Computed values

transition-state theory with Eckart tunneling on PW6B95-D3(BJ)//ωB97X-D3(BJ) gives the exchange reaction CuCl(g) + SiH2I2(g) → CuI(g) + SiH2ClI(g) (remark: not checked against measurements; overstated, as the saddle lies below the reactants) a log10 of the high-pressure-limit rate constant (cm³ molecule⁻¹ s⁻¹) at 100 °C of -9.6, a log10 of the high-pressure-limit rate constant (cm³ molecule⁻¹ s⁻¹) at 200 °C of -9.7, a log10 of the high-pressure-limit rate constant (cm³ molecule⁻¹ s⁻¹) at 300 °C of -10.0 and a log10 of the high-pressure-limit rate constant (cm³ molecule⁻¹ s⁻¹) at 400 °C of -10.4.
harmonic transition-state theory on RPBE//rev-vdW-DF2 predicts that the reaction AlH(CH3)2* + RhCl3* → AlH(CH3)2Cl* + RhCl2* on Al/Rh-terminated RhAl(110) (remark: a bond is so stretched that an adsorbate may be little more than its pieces; the saddle is only one stage's, and another may be higher; DFT didn't follow the whole path) has a log10(k_f/s⁻¹) at 200 °C, per site at unit coverages of 9.6, a log10(k_f/s⁻¹) at 300 °C, per site at unit coverages of 10.0, a log10(k_f/s⁻¹) at 400 °C, per site at unit coverages of 10.3 and a log10 of the reverse rate constant in s⁻¹ at 300 °C, per site at unit coverages of 3.1.
PBE0-D3(BJ)//ωB97X-D3(BJ) predicts that the gas-phase dissociative ionization e⁻ + BMeEt → BEt + CH3⁺ + 2 e⁻ (remark: not checked against measurements) has an E_th (thermochemical, 0 K) of 13.50 eV.
LAK + defect scattering theory predicts that a monovacancy in cubic columbium (space group Im-3m) has a residual resistivity per atomic percent in the dilute limit of 5.90 μΩ cm per at.%.
transition-state theory on HSE06-D3(BJ)//r2SCAN+rVV10 predicts that the reaction O-H* + Ru(EtCp)(NC4H4) → O-Ru(EtCp)* + pyrrole (Ru(EtCp)(NC4H4) = (ethylcyclopentadienyl)(pyrrolyl)ruthenium) on methylated a-SiO2 slab modeling SiOCH, bearing 2.8 Si-CH3 groups and 1.4 OH groups per nm² (1.45 nm² cell, gas at 10 Pa) (remark: r2SCAN+rVV10 missed its lab check on sticking probabilities; one patch of a glass that a learned potential made; the slab may have a lower form) has a k_B T² d ln k/dT for the reaction from the adsorbed state at 250 °C of 1.41 eV, a log k (base 10, k in s⁻¹) for the surface reaction from the adsorbed state at 250 °C of -1.3, a log10 k_r (reverse reaction, k_r in s⁻¹) at 250 °C of 8.5 and a log10 of the reaction probability at 250 °C of -10.7.
PBE0-D3(BJ)//ωB97X-D3(BJ) gives gaseous WCl3(OH) (name: trichloro(hydroxo)tungsten) (remark: not checked against measurements) a vertical ionization potential of 8.05 eV, an IE_ad of 7.62 eV, an electron affinity (vertical) of 1.11 eV, an EA_adiab of 2.00 eV and an E(neutral) − E(anion) at the anion's equilibrium geometry of 2.92 eV.
r2SCAN+rVV10//rev-vdW-DF2 predicts that W(CH3NCH2)(N(CH3)2) adsorbed on W(110) (remark: the same calculation in rev-vdW-DF2 missed its lab check) has an E_form using solid W and CH4, NH3 and H2 gases as references of 1.73 eV.
LAK gives rhombohedral Li5Tl2 (space group R-3m) (r2SCAN structure) an a-axis ρ₀λ figure of merit in the constant-mean-free-path approximation of 12.6 ×10⁻¹⁶ Ω m², a (ρ₀λ)_c, constant mean free path of 12.4 ×10⁻¹⁶ Ω m² and a ρ_0λ from the directionally averaged conductivity in the constant-mean-free-path approximation of 12.5 ×10⁻¹⁶ Ω m².
scalar-relativistic MP2 predicts that an isolated system of one neutral selenium atom and one neutral platinum atom (lowest electronic state found, relative to the separate atoms) (remark: not checked against measurements; lacks spin-orbit coupling, which matters here) has a V(r = 1.8 Å) of -1.159 eV and a V(r = 2 Å) of -3.798 eV.
r2SCAN+rVV10 gives Cu3 supported on Si(100)-2×1 saturated with NH2 and H (one of each per dimer, all NH2 on the same side of the row) (lowest heaped or upright form) (remark: may include a change of the surface itself; an atom lies within the surface) a shortest Cu-Cu distance in the cluster of 2.35 Å, a shortest distance to a surface H atom of 1.67 Å, a Bader net charge on the supported cluster (positive = electron-deficient) of 0.28 e, a net spin magnetization of the cluster by Hirshfeld partitioning of 0.0 μ_B and a cluster–support adhesion energy, E_adh (gas-phase cluster fixed in the adsorbed geometry as reference, positive for binding) of 4.59 eV.
LAK on r2SCAN geometries predicts that an O atom (bonded to 4 In; 2.89 Å from the defect) at an O vacancy holding two H (charge +2; as one H on metal and a hydroxyl; the missing O was bonded to 4 In; nearest metals In at 2.0 Å, In at 2.1 Å, In at 2.4 Å, In at 2.6 Å and In at 3.5 Å) in a-InZnO (In:Zn = 1:1) (remark: such values missed their lab check; a learned potential made the glass; the sign means little, as η is near 1) has a nuclear quadrupole coupling constant C_Q of ¹⁷O of 1.16 MHz.
transition-state theory on r2SCAN-D4//PBE0-D3(BJ) gives the gas-phase reaction Al(tBu)3 → AlH(tBu)2 + Me2C=CH2 (remark: not checked against measurements) a common logarithm of the unimolecular rate coefficient in the high-pressure limit (s⁻¹), 200 °C of 1.2, a common logarithm of the unimolecular rate coefficient in the high-pressure limit (s⁻¹), 300 °C of 3.3 and a common logarithm of the unimolecular rate coefficient in the high-pressure limit (s⁻¹), 400 °C of 4.8.
r2SCAN+rVV10//rev-vdW-DF2 predicts that cyclo[C(CH2CH3)CH2CHCHCHCH] adsorbed on Mo(111) (remark: the same calculation in rev-vdW-DF2 missed its lab check) has a formation energy relative to CH4(g) and H2(g) of 6.16 eV.
r2SCAN gives an O atom (bonded to 2 In, 1 Ga and 1 Zn; 3.17 Å from the defect) at an O vacancy holding one H (charge -1; as H on metal; the missing O was bonded to 1 In, 1 Ga and 1 Zn; nearest metals In at 1.9 Å, Ga at 2.1 Å, Zn at 2.1 Å, Ga at 2.8 Å and Ga at 3.2 Å) in InGaZnO4 in the amorphous state (remark: such values missed their lab check; a learned potential made the glass; it may ionize in a larger cell; metals trap two of the electrons, and in HSE06 such forms are almost never as stable as charge +1) a nuclear quadrupole coupling constant C_Q of ¹⁷O of -2.02 MHz and a η (EFG) of 0.85.
r2SCAN+rVV10 gives atomic H adsorbed on fluorinated monoclinic HfO2(-111), with 18.3 F per nm² (coverage 0.76 per nm²) (remark: the surface is metastable, as it has a lower form; a bond of the surface opens) a surface deformation energy of 2.32 eV, an interaction energy of the deformed adsorbate and surface of -2.98 eV, a nonlocal dispersion contribution to the adsorption energy of -0.03 eV, an adsorption ΔZPE of 0.27 eV and a largest harmonic wavenumber of the adsorbed species of 2228 cm-1.
a collision-limit estimate on PBE0-D3(BJ) gives the gas-phase reaction GaMe2Br → GaMe2 + Br (remark: not checked against measurements) a maximum possible log10 k∞ at 200 °C, k∞ in s⁻¹ of -27.1, a maximum possible log10 k∞ at 300 °C, k∞ in s⁻¹ of -19.5 and a maximum possible log10 k∞ at 400 °C, k∞ in s⁻¹ of -14.1.
HSE06 gives C substitutional at the In site of freestanding single-layer InSe (remark: a lower bound, as the guest's own compounds aren't counted; not checked against measurements) an E_form (neutral), In-rich, C from graphite of 5.27 eV and an E_form (neutral), Se-rich, C from graphite of 3.98 eV.
r2SCAN predicts that N_O in amorphous In-Ga-Zn-O (In:Ga:Zn = 4:1:1) (mean over sites) (remark: a learned potential made the glass; not checked against measurements, and a related check on crystals missed; only 7 of 14 sites gave a value; the sites that gave a value needn't be typical) has a reaction energy ΔE for V_O (charge 0) + ½N2 → filled site (charge -1) with E_F at the conduction band minimum (negative if favourable) of 1.08 eV.
HISS predicts that a near-interfacial (V_O + H) defect in the a-Al2O3/bixbyite In2O3(001) heterostructure (4.7 Å into the bixbyite In2O3 from interface 1) (remark: one site in one model; the passivant doesn't stay bonded at the defect; its depth differs with its charge; not checked against measurements) has an energy of the passivation reaction (products minus reactants), with the atomic chemical potential set by H2 molecules and E_F at the centre of the gap of bixbyite In2O3 of -1.13 eV.
rev-vdW-DF2 predicts that the reaction cyclo[CH2CHCHCHCHCHCHCH]* → cyclo[CHCHCHCHCHCHCHCH]* + H* on Cu(111) has a length of the breaking C-H bond in the transition state of 1.56 Å, an imaginary frequency of the transition state (magnitude, rigid slab) of 1007 cm-1, a Bader charge on the adsorbate in the transition state (net) of -0.47 e and a ZPE correction to E_a,fwd of -0.19 eV.
HSE06 ΔSCF gives an Al atom (bonded to 5 O at 1.80 to 1.96 Å; 5.1 Å into the amorphous Al2O3 from the interface) in a stack of amorphous Al2O3 on the (-201) surface of β-Ga2O3 (remark: atoms' shifts narrowly missed their lab check; one small model of the interface; the glass has partly ordered; the frozen core made Al's shifts 12% off in test molecules) a ΔE_B(Al 2p) referenced to the average line position inside the a-Al2O3 layer of 0.16 eV.
r2SCAN-D4/SMD//B3LYP-D4 with no outer waters predicts that the aqueous conversion of [VOCl(OH)2(H2O)]⁻ (trigonal bipyramidal, doublet) to [VOCl(OH)2]⁻ (tetrahedral, doublet) (balanced by liquid water) (remark: not checked against measurements) has a ΔG° at 25 °C of 16.2 kJ/mol.
binary-encounter-Bethe (BEB) theory on Hartree-Fock orbitals with an ωB97M-V threshold predicts that gaseous BiMe3 (name: trimethylbismuth) (remark: not checked against measurements) has a k_iz (Maxwellian, T_e = 2 eV) of 7e-16 m³/s, a k_iz (Maxwellian, T_e = 3 eV) of 4.5e-15 m³/s, a k_iz (Maxwellian, T_e = 5 eV) of 2.4e-14 m³/s and a k_iz (Maxwellian, T_e = 10 eV) of 1.1e-13 m³/s.
PBE0-D3(BJ) gives gaseous GeCl2(NCMe) (NCMe: acetonitrile) a Ge-Cl bond distance, center to ligand of 2.230 Å, a Ge-N bond distance, center to ligand of 2.286 Å, an IAO charge on the central Ge of 0.57 e and an atoms-in-molecules (AIM) charge of the central Ge atom of 1.17 e.
rev-vdW-DF2 gives an adlayer of CN on Si-terminated tetragonal MoSi2(112) (1.24 nm² cell) (remark: not checked against measurements; the surface itself rearranges; at best metastable in rev-vdW-DF2; lies above a mixture of thinner and denser layers in rev-vdW-DF2) an average formation energy per adsorbate at a coverage of 6.5 nm⁻², relative to gas-phase CH4, NH3 and H2 of 2.73 eV.
HISS gives an O vacancy near the interface of monoclinic ZrO2 with its (001) face on amorphous SiO2 (0.2 Å into the monoclinic ZrO2 from interface 1, total charge +1, reaction: H in the O vacancy → the vacancy + H on a nearby anion) (remark: one path at one site in one model; a route with other bond changes is lower; not checked against measurements) an energy barrier from the initial state to the transition state of 2.67 eV and a reverse reaction barrier of 0.72 eV.
HSE06 gives polar orthorhombic ZrO2 (space group 29) with cation-site Pr at 6.25% and compensating O vacancies on 1.56% of the O sublattice (stress-free, one quasi-random Zr30Pr2O63 cell) (remark: not checked against measurements) a bulk modulus (Voigt–Reuss–Hill average) of 193 GPa and a polycrystalline shear modulus in the Hill approximation of 96 GPa.
ωB97M-V//ωB97X-D3(BJ) gives the gas-phase dissociative ionization e⁻ + SnMe2(OMe)2 → SnMe2(OMe) + OCH3⁺ (rearranged) + 2 e⁻ (remark: not checked against measurements) an E_th (thermochemical, 0 K) of 10.60 eV.
ωB97X-D3(BJ) predicts that gaseous SnF4(SMe2)⁻ (doublet, anion of: (dimethyl sulfide)tetrafluorotin) has a widest F–Sn–S angle of 173 °.
a collision-limit estimate on r2SCAN-D4//PBE0-D3(BJ) gives the gas-phase reaction TiCl2(NH2)2 → TiCl2(NH2) + NH2 (remark: not checked against measurements) a maximum possible log10 k∞ at 200 °C, k∞ in s⁻¹ of -19.7, a maximum possible log10 k∞ at 300 °C, k∞ in s⁻¹ of -13.2 and a maximum possible log10 k∞ at 400 °C, k∞ in s⁻¹ of -8.6.
PBE0-D3(BJ) predicts that the gas-phase reaction GaMe2(Me-amd) → GaMe2 + Me-amd (Me-amd: N,N'-dimethylacetamidinato) (remark: not checked against measurements) has a bond strength as the dissociation enthalpy at T = 298 K of 391.0 kJ/mol and a molar reaction entropy Δ_rS_m at 298 K and 1 bar of 185 J/(mol K).
LDA predicts that rutile TiO2 with 1 Sn for Ti in 16 formula units (stress-free, space group Fmmm, the ideal rutile cell's axes a ≤ b) (remark: the same calculation in PBEsol on the r2SCAN+rVV10 structure missed its lab check) has an optical dielectric constant ε_opt (E ∥ a) of 7.13, an electronic dielectric constant ε_∞ along b of 7.13 and a high-frequency dielectric constant along c of 8.46.